DFT results

formula	space group	case	method	remark	result
clean amorphous InGaZnO4 surface	-	surface Ga atom (bonded to 4 O; 2.5 Å below the surface's top heavy atom)	r2SCAN on r2SCAN+rVV10 geometries	one small patch, and a learned potential made the glass	Bader charge of Ga (ground state) 1.88 e; Bader charge of Ga (with the core hole, counting its charge) 2.27 e
Si(001)-(2×1):H	-	reaction GeH4(g) + H* → GeH3* + H2(g) (exchange with a surface group; the molecule's Ge atom gives one of its own H atoms to the leaving group, and takes the surface's) at a surface Ge atom next to Si, slab model with a 2.36 nm² lateral cell	HSE06-D3(BJ)//r2SCAN+rVV10	not checked against measurements	adsorption energy before reaction (negative if bound) -0.30 eV; reaction energy (from the separated reactants to the separated products) -0.53 eV; reaction energy (from the separated reactants to the adsorbed products, before desorption) -0.57 eV; desorption energy of the gaseous product 0.04 eV
CCHCC* dissociation into CCHC* and C* on Ir(211)	-	-	harmonic transition-state theory on rev-vdW-DF2	this method missed its lab check on barriers	log10 of the forward rate constant in s⁻¹ (200 °C) -2.8; log10 of the forward rate constant in s⁻¹ (300 °C) 0.0; log10 of the forward rate constant in s⁻¹ (400 °C) 1.9; log10 of the backward rate constant in s⁻¹ (300 °C, per site at unit coverages) -3.3
OH-terminated amorphous SiO2 (4.1 OH nm⁻²)	-	gain peak (mostly the antisymmetric N-C stretch of CH3 bonded to N) in the infrared difference spectrum (after less before, reacting groups only, field normal to the surface, 20 cm-1 line width) of the step O-H* + SiMe2(NMe2)2 → O-SiMe(NMe2)2* + CH4, computational cell 1.5 nm² in area	r2SCAN+rVV10	not checked against measurements; one small patch, and a learned potential made the glass; the product may have lower forms	infrared intensity gained (per cell, as that of one line of the same height) 54 km/mol
OsAl	Pm-3m	Os interstitial	RPBE	the same calculation in r2SCAN missed its lab check on diffusion in compounds; uses lower magnetic states in which it wasn't relaxed	migration barrier 0.26 eV; activation energy of diffusion, formation plus migration (stoichiometric crystal at 300 °C) 6.02 eV
a-In-Zn-O (cation ratio In:Zn = 1:3)	-	O atom (bonded to 2 In and 2 Zn; 3.91 Å from the defect) at interstitial H (charge +1; as a hydroxyl; nearest metals Zn at 2.4 Å, Zn at 2.5 Å, Zn at 2.6 Å, In at 2.7 Å and Zn at 2.8 Å)	LAK on r2SCAN geometries	such values missed their lab check; a learned potential made the glass; includes a lasting rearrangement of the glass	quadrupole coupling C_Q of ¹⁷O -1.81 MHz
amorphous multicomponent oxide with In, Ga and Zn cations in a mole ratio of 5:1:3	-	In atom (neighbours O at 2.05, 2.08, 2.11, 2.17 and 2.26 Å; nearest metal Zn at 3.23 Å; 4.68 Å from the defect) at an O vacancy (charge +1; the missing O was bonded to 1 In, 1 Ga and 1 Zn; nearest metals Ga at 1.6 Å, Zn at 1.7 Å, In at 2.3 Å, Zn at 3.4 Å and In at 3.5 Å)	r²SCAN	not checked against measurements; a learned potential made the glass; it may ionize in a larger cell; this method's Ga and In couplings were 30 to 70% too small in two measured radicals; the isotropic part lacks core polarization; this form is never the stable one in HSE06	isotropic ¹¹⁵In hyperfine coupling 106 MHz; principal ¹¹⁵In hyperfine value (smallest in size) 101 MHz; principal ¹¹⁵In hyperfine value (middle in size) 102 MHz; principal ¹¹⁵In hyperfine value (largest in size) 116 MHz
gas-phase dissociative ionization e⁻ + nPrNH2 → CH3CH2CH2NH⁺ (rearranged) + H + 2 e⁻	-	parent molecule: propylamine	CCSD(T)//ωB97X-D3(BJ)	-	thermochemical threshold energy at 0 K 9.45 eV
RuCl(CO)3* → RuCl(CO)2* + CO* on Ru(0001)	-	-	rev-vdW-DF2	this method missed its lab check; an earlier saddle may be higher	activation barrier from the adsorbed reactant 0.58 eV
Al adatom on Al/Y-terminated D019 Al3Y(0001)	-	bulk-truncated surface	r2SCAN + transition-state theory with r2SCAN vibrations	this method missed its lab check on pure metals' adatoms; this ideal face wouldn't be stable in equilibrium	log10 of the defect's own diffusion coefficient in cm²/s at 300 °C -8.4
reaction [Bi(H2O)8]³⁺ + NO3⁻ ⇌ [Bi(NO3)(H2O)7]²⁺ + H2O in aqueous solution	-	ligand, in any protonation state: nitrate	r2SCAN-D4/SMD//B3LYP-D4 with 12 explicit outer waters	the same calculation in ωB97M-V/SMD missed its lab check; the method's mean absolute error on like measurements is 1.9 log units; a species often fell apart among outer waters	log10 of the binding constant at 25 °C 2.3
organosilicate glass (SiCOH) with CH3/Si = 2/3 (Si27C18O45H54 model)	-	one N2 molecule, bottleneck of one cell, d(center–nearest atom) = 1.9 Å in the unperturbed host, guest–host d_min = 2.29 Å for N···H	r2SCAN on r2SCAN+rVV10 geometries	not checked against measurements; the glass is a bond-switching model	barrier to permeation (highest point of the easiest path through the glass, relative to the free gas) 0.74 eV; barrier to diffusion (highest point of the easiest path through the glass, relative to the lowest site) 0.72 eV
Pt_5/graphene	-	not reacted with the substrate	GGA-PBEsol	the same calculation in r2SCAN+rVV10 missed its lab check; the flat form may be barely stable, or a saddle	energy of the heaped or upright form less the flat-lying form -1.83 eV
a-Al2O3 with a surface OH coverage of 7.2 per nm²	-	Mo(CO)6 adsorbed on a full inhibitor layer of 2,2,6,6-tetramethyl-3,5-heptanedione (enol) (bound by Hthd + OH* → C11H19O2* + H2O; 1.8 per nm²), supercell area 1.11 nm², p_gas = 10 Pa	transition-state theory on rev-vdW-DF2//r2SCAN+rVV10	not checked against measurements; one patch of a glass that a learned potential made; the slab has a lower form; with estimated vibrations	log10 of the equilibrium fractional coverage by the intact molecule, ignoring reactions (250 °C) -10.2
one Mo atom on free-standing monolayer 1H-MoSe2 with a vacancy of one Mo and three of its Se neighbours (cut from the upper face)	-	adsorbed from below	r2SCAN+rVV10	-	Bader charge of Mo 0.71 e; Hirshfeld moment of Mo 0.66 μB; net spin moment 0 μB; shortest Mo-Se distance 2.46 Å; shortest Mo-Mo distance 2.97 Å
adsorbate-free Mo (110) facet	-	Cl atom (bonded to 3 Mo of the surface; one of 2 alike) of reacted AlCl3 (split into AlCl (on Mo) and 2 × Cl (on Mo)), adsorbed at a surface density of 0.89 × 10¹⁴ per cm²	r2SCAN on r2SCAN+rVV10 geometries	other products may be lower	Bader charge of Cl (ground state) -0.63 e; Bader charge of Cl (with the core hole, counting its charge) -0.12 e; adsorbate's gain of Bader electrons with the core hole (which overstates the charge transfer) 0.54
ZnO (P63mc) with Si on 2.08% of the Zn sites (8.8×10²⁰ cm⁻³)	-	periodic array of neutral dopants, at the undoped r2SCAN lattice, no spin-orbit coupling	LAK on r2SCAN geometries	the same calculation in HSE06 missed its lab check	calculated change in the band gap on doping (between the host-like band edges) -0.057 eV
Fe	Im-3m	H trapped at a vacancy, ferromagnetic, H next to 5 Fe	PBEsol on rescaled RPBE geometries	-	binding energy of interstitial H to the vacancy (positive if they attract, without zero-point energy) 0.72 eV; binding energy of interstitial H to the vacancy (positive if they attract, with zero-point energy from RPBE) 0.82 eV
cleavage of oxygen from surface-bound CCCC(C)O, with CCCCC and O both staying adsorbed, on θ-CuAl2(001) terminated by aluminum	-	-	r2SCAN+rVV10//rev-vdW-DF2	not checked against measurements; the surface itself rearranges	reaction energy (each species adsorbed separately) -1.53 eV
a-Ga2O3	-	72 Ga atoms, defect-free, melt-quenched sample 3	r²SCAN	such values missed their lab check; a learned potential made the glass	mean size of the quadrupole coupling C_Q of ⁷¹Ga (over all) 17.3 MHz; mean size of the quadrupole coupling C_Q of ⁷¹Ga (over the 29 bonded to 4 O) 17.6 MHz; mean size of the quadrupole coupling C_Q of ⁷¹Ga (over the 40 bonded to 5 O) 17.1 MHz; mean size of the quadrupole coupling C_Q of ⁷¹Ga (over the 3 bonded to 6 O) 16.9 MHz
HfO2 (amorphous)	-	reaction Hf-O + H2O → Hf-OH + H-O of one molecule with one Hf-O bond, single 2.08 Å bond picked for low TS energy, attacked Hf 6-fold coordinated by O, leaving O 3-fold coordinated by Hf with its other bonds at 106° and 147° to this one	r2SCAN+rVV10	this method missed its lab check on reaction energies; a learned potential made the glass; other bonds change too; the search is unsure in glasses with a metal; the attacked bond doesn't fully break	reaction energy (from the free gas and the empty glass, negative if favourable) -0.86 eV
the aqueous cleavage of the Si-Cl bond of SiCl3-Cl by OH⁻	-	3 further explicit waters, etchant at 1 mol/L, associative path	ωB97M-V/SMD//B3LYP-D4	this method missed its lab check	electronic energy of the reactant complex relative to the separated reactants -14.1 kJ/mol; electronic energy of the first transition state relative to the separated reactants (Si-O forms and H transfer) -6.9 kJ/mol; electronic energy of the intermediate relative to the separated reactants (adduct) -163.3 kJ/mol; electronic energy of the second transition state relative to the separated reactants (Si-Cl breaks) -162.3 kJ/mol; electronic energy of the product complex relative to the separated reactants -193.7 kJ/mol
interstitial W inside the layer in free-standing monolayer WSSe (Janus 2H)	-	-	dielectric-dependent range-separated hybrid r2SCAN	a further charge may be stable	highest stable charge 1 e; lowest stable charge -2 e
ZnO in its bulk form	P63mc	etch reaction ZnO(s) + 2 HCl(g) + 2 N2H4(g) → ZnCl2(N2H4)2(g) + H2O(g)	r2SCAN+rVV10	the last uptake includes an O atom's return to its site	overall reaction energy per atom removed -2.03 eV
pristine C54 TiSi2(001)	-	surface Ti atom (bonded to 8 Si, and to N of the adsorbate; 0.2 Å above the adsorbate-free surface's top heavy atom; one of 3 alike) beside reacted Ta(NMe2)5 (split into C8H24N4Ta (on Si and Ti) and C2H6N (on Ti)), adsorbed at a surface density of 0.64 × 10¹⁴ per cm²	PBEsol ΔSCF on r2SCAN+rVV10 geometries	its lab check passed, but had no case like this; the thin slab distorts; the surface is metastable, as it has a lower form; other products may be lower	core-level Ti 2p3/2 binding-energy shift (relative to the substrate's own line) 0.81 eV
Ta(NH2)Cl2(ads) → Ta(NH)Cl2(ads) + H(ads) on ε-TaN(10-11) (N termination)	-	-	harmonic transition-state theory on r2SCAN+rVV10//rev-vdW-DF2	the same calculation in rev-vdW-DF2 missed its lab check on barriers	log10 of the forward rate constant in s⁻¹ (200 °C) 3.7; log10 of the forward rate constant in s⁻¹ (300 °C) 5.3; log10 of the forward rate constant in s⁻¹ (400 °C) 6.5; log10 of the backward rate constant in s⁻¹ (300 °C, per site at unit coverages) -8.7
BaOs4Sb12	Im-3	r2SCAN structure	LAK + Boltzmann transport with a constant relaxation time	the same calculation in r2SCAN missed its lab check on Hall coefficients for a constant mean free path	ordinary weak-field Hall coefficient at 295 K (negative if electron-like) 8.00 ×10⁻¹⁰ m³/C
the fcc Ir(111) / 1 atomic plane of hcp Ru(0001) / fcc Ir(111) junction	-	listed from the bottom up, strained by up to 0.4%, close-packed rows parallel, the two leads twinned	RPBE	the same calculation in r2SCAN missed its lab check; an idealized interface	work of adhesion (between the Ru and the upper Ir) 4.82 J/m²
amorphous multicomponent oxide with In, Ga and Zn cations in a mole ratio of 4:2:3	-	O atom (bonded to 3 In and 1 Zn; 3.82 Å from the defect) at interstitial H (charge -1; as a hydroxyl; nearest metals Ga at 2.4 Å, Zn at 2.5 Å, Ga at 2.8 Å, Ga at 2.9 Å and In at 3.0 Å)	r²SCAN	such values missed their lab check; a learned potential made the glass; it may ionize in a larger cell; metals trap two of the electrons, and in HSE06 such forms are almost never as stable as charge +1; includes a lasting rearrangement of the glass	quadrupole coupling C_Q of ¹⁷O -1.77 MHz; field-gradient asymmetry η 0.74
Al3Li	Pm-3m	missing Al atom	LAK + defect scattering theory	not checked against measurements	residual resistivity in the dilute limit 6.75 μΩ cm per at.%
GaN (wurtzite, P6_3mc)	-	(0001) film, -3% biaxial strain, single-domain	r²SCAN	not checked against measurements	elastic constant C11 414 GPa; elastic constant C12 180 GPa; elastic constant C13 109 GPa; elastic constant C33 467 GPa; elastic constant C44 91 GPa
Ti on S's site in free-standing monolayer 2H-WS2	-	-	HSE06	-	most stable charge with Fermi level in mid gap 0.00 e; highest stable charge 1 e; lowest stable charge -1 e